First-principles data

trigonal ordered ZnS₀.₂₅Se₀.₅Te₀.₂₅ (space group P3m1) / GGA-PBEsol / E_f: -0.60 eV atom⁻¹
B1 barium sulfide / GGA-PBEsol / E_f: -2.16 eV atom⁻¹; vs observed: formation enthalpy = -460 kJ/mol (298 K)
LuAlO3 (space group P63/mmc) / r²SCAN / E_f: -3.58 eV atom⁻¹
rhombohedral ordered Hg₀.₅Cd₀.₅Se₀.₅Te₀.₅ (space group R3m) / PBE+D3 / E_f: -0.21 eV atom⁻¹
Mn2Co2Ta2O9 (space group P-3c1) / PBE+U / E_f: -2.37 eV atom⁻¹
tetragonal TiVCN (space group P4/mmm) / r²SCAN (remark: doubtful: it includes the strain energy of another functional's geometry) / E_f: -1.16 eV atom⁻¹
HfSi5C4Ge2 (space group Pmm2) / GGA-PBE / E_f: 0.16 eV atom⁻¹
LuOF (space group R-3m) / GGA-PBEsol / E_f: -3.64 eV atom⁻¹
hexagonal ordered ZrSe₀.₅Te₁.₅ (space group P-6m2), P3m1 ordered phase, 15% dissimilar pairs / PBE+D3(BJ) / E_f: -0.86 eV atom⁻¹
orthorhombic CoSb₂ (cobalt diantimonide) (space group Pnnm) / DFT-LDA / E_f: -0.25 eV atom⁻¹; vs observed: CoSb2 (P21/c): formation enthalpy = -13 kcal/mol (single crystal, 298 K)
orthorhombic Al₂AsPO₈ (space group P222) / PBE+D3(BJ) / E_f: -1.98 eV atom⁻¹
juangodoyite (CuNa₂C₂O₆) (space group P2₁/c) / SevenNet-0 (machine-learned potential) / E_f: -1.49 eV atom⁻¹
orthorhombic VRb₂O₃ (space group Cmce) / PBE+U / E_f: -2.23 eV atom⁻¹
RuRhAg2 (space group P4/mmm) / r²SCAN (remark: doubtful: it includes the strain energy of another functional's geometry) / E_f: 0.70 eV atom⁻¹
rhombohedral SrBaAsI (space group R3m) / GGA-PBE / E_f: -1.69 eV atom⁻¹
hexagonal PtMnGe (space group P6₃/mmc) / PET-OMat-S (machine-learned potential) / E_f: -0.30 eV atom⁻¹
trigonal Ge₂Ga₂O₅ (space group P-3m1) / r²SCAN (remark: doubtful: it includes the strain energy of another functional's geometry) / E_f: -1.25 eV atom⁻¹
tetragonal Nb₂ScLiO₆ (space group P4/mmm) / PW91 / E_f: -2.59 eV atom⁻¹
NiAs-type nickel(II) telluride / SevenNet-l3i5 (machine-learned potential) / E_f: -0.21 eV atom⁻¹; vs observed: formation enthalpy = -37.6 kJ/mol, or -0.195 eV/atom (NiAs type, 298 K)
orthorhombic ordered Hf₀.₁₂₅Ti₀.₈₇₅Si (space group Fmmm) / AM05 (remark: doubtful: it includes the strain energy of another functional's geometry) / E_f: -0.64 eV atom⁻¹
trigonal Sn₂Ge₇C₃ (space group P3m1) / GGA-PBE / E_f: 0.63 eV atom⁻¹
Ta3Nb4N7 (space group I4/mmm), I4/mmm order with 19% unlike pairs / GGA-PBE / E_f: -0.96 eV atom⁻¹
tetragonal Co₂LaAs₂ (space group I4/mmm) / SevenNet-l3i5 (machine-learned potential) / E_f: -0.78 eV atom⁻¹
orthorhombic ZrSiO₄ (zirconium silicate) (space group Cmmm) / GGA-PBE / E_f: -2.78 eV atom⁻¹; vs observed: ZrSiO4 (zircon, I41/amd): formation enthalpy = -2033.4 kJ/mol
tetragonal ZrZnO₂Se (space group P4/mmm) / DFT-LDA / E_f: -1.85 eV atom⁻¹
TiSiO4 (space group F-43m) / r²SCAN (remark: doubtful: it includes the strain energy of another functional's geometry) / E_f: -3.03 eV atom⁻¹
MgCd2Se3 (space group P3m1), P3m1 order with 17% unlike pairs / GGA-PBE / E_f: -0.83 eV atom⁻¹
tetragonal Pb₂Mn₂Ca (space group I4/mmm), FM state / DFT-LDA (remark: doubtful: it includes the strain energy of another functional's geometry) / E_f: 0.37 eV atom⁻¹
cubic Pd₃Te (space group Fm-3m) / GGA-PBE (remark: doubtful: it includes the strain energy of another functional's geometry) / E_f: -0.07 eV atom⁻¹
rhombohedral MgSnO₃ (magnesium metastannate) (space group R32) / GGA-PBE / E_f: -2.06 eV atom⁻¹
rhombohedral ordered In₀.₂Ga₀.₄Al₀.₄Sb (space group R3m) / PET-MAD-S 1.6 (machine-learned potential) / E_f: -0.23 eV atom⁻¹
L11 PtCu / GGA-PBEsol (remark: doubtful: it includes the strain energy of another functional's geometry) / E_f: -0.13 eV atom⁻¹